Calculated properties

* AuInGeS4 (I-4, No. 82): MACE-MPA-0+D3(BJ) (machine-learned potential) cell volume per atom 23 Å3/atom